| Crystal | Space group | Case | Theory | Computed band gap [eV] |
|---|---|---|---|---|
| hexagonal Fe₃Ge(0001) slab | P6₃/mmc | 4.0 Å film | DFT-LDA | 0.00 |
| orthorhombic Mg₃ZnF₈ | Immm | - | HSE06@PBE | 8.15 |